| Crystal | System | Method | Remark | Result |
|---|---|---|---|---|
| pristine Si(100) in the p(2×2) asymmetric-dimer structure | band of the rock of CH3 bonded to C (mixed with the rock of CH3 bonded to N; rock of CH2 bonded to C and N; the highest in wavenumber of 4 such; one mode per cell) at the reacting site after the step Hf(NEtMe)4 → Hf(NEtMe)3* + NEtMe*, 1.2 nm² per periodic cell | r2SCAN+rVV10 | not checked against measurements; this method's intensities are noisy on Si and Ge, and weak ones by twofold or more; the product may have lower forms | infrared intensity (per cell, field normal to the surface) 1.9 km/mol |
| α-cristobalite SiO2(101) with 4.9 single silanols per nm² | band of the symmetric N-H stretch of NH2 bonded to Mo (one mode per cell) at the reacting site after the step O-MoCl4* + NH3 → O-MoCl3(NH2)* + HCl (earlier: MoCl5 binds at O-H and loses Cl as HCl), 1.6 nm² cell | PBEsol | not checked against measurements; the product may have lower forms | infrared intensity (per cell, field normal to the surface) 2.8 km/mol |
| hydroxylated α-Al2O3(0001) with a bridging OH density of 15.3 nm⁻² | band of the rock of CH3 bonded to Si (mixed with the bend of OH bonded to two Al; the highest in wavenumber of 3 such; 3 modes per cell) at the reacting site after the step O-H* + SiMe3Cl → O-SiMe3* + HCl, 1.4 nm² per periodic cell | rev-vdW-DF2 | not checked against measurements; the product may have lower forms | infrared intensity (per cell, field normal to the surface) 42 km/mol |
| clean GaN(10-10) | band of the torsion of OH bonded to Ga (one mode per cell) at the reacting site after the step H2O(g) → OH* + H* (at two bonded surface atoms (bare Ga and bare N)), 1.3 nm² per periodic cell | PBEsol | not checked against measurements; the product may have lower forms | infrared intensity (per cell, field normal to the surface) 0.0 km/mol |
| OH-covered monoclinic HfO2(-111) (2.3 terminal OH nm⁻², 2.3 bridging OH nm⁻²) | band of the O-H stretch of hydrogen-bonded OH bonded to two Hf (3 modes per cell), 1.3 nm² per periodic cell | rev-vdW-DF2 | not checked against measurements | infrared intensity (per cell, field normal to the surface) 110 km/mol |
| Ge(100)-(2×1):H with one H bonded to each Ge of every dimer | band of the umbrella of CH3 bonded to N (6 modes per cell) at the reacting site after the step Ge-H* + Hf(NMe2)4 → Ge-Hf(NMe2)3* + HNMe2, 1.3 nm² per periodic cell | PBEsol | not checked against measurements; the product may have lower forms; rough, from few k-points | infrared intensity (per cell, summed over both in-plane directions) 53 km/mol |
| (0001) face of beta-Si3N4 carrying 6.0 NH2 sites and 6.0 NH sites per nm² | band of the Si-N stretch of NH2 bonded to Hf and Si (mixed with the motion of the slab's own bonds; 4 modes per cell) at the reacting site after the step N-H* + Hf(OMe)4 → N-Hf(OMe)3* + MeOH, 1.5 nm² per periodic cell | PBEsol | not checked against measurements; the product may have lower forms; rough, from few k-points | infrared intensity (per cell, summed over both in-plane directions) 510 km/mol |
| amorphous Si2N2O surface carrying 1.7 × 10¹⁴ NH2, 3.4 × 10¹⁴ OH and 3.4 × 10¹⁴ NH per cm² | band of the O-H stretch of hydrogen-bonded OH bonded to Si (the higher in wavenumber of 2 such; one mode per cell), 1.2 nm² per periodic cell | PBEsol | not checked against measurements; one small patch, and a learned potential made the glass; rough, from few k-points | infrared intensity (per cell, summed over both in-plane directions) 330 km/mol |
| clean AlN(10-10) | band of the N-H stretch of weakly hydrogen-bonded NH2 bonded to Al and N (one mode per cell) at the reacting site after the step N2H4(g) → N2H3* + H* (at two bonded surface atoms (bare Al and bare N)), 1.2 nm² cell | rev-vdW-DF2 | not checked against measurements; the product may have lower forms | infrared intensity (per cell, field normal to the surface) 13 km/mol |